DFT results

Formula, Symmetry, Case, Functional, Height of F above the film's highest atom [Å], Shortest distance from adsorbed F to Mo [Å]
Mo (molybdenum), "Im-3m, #229", "freestanding (110) thin film (t = 2.9 nm), 13-atomic-layer slab, ordered F adsorption on the top side at a coverage of 7.1 × 10¹⁴ atoms/cm²", r²SCAN, 1.53, 2.10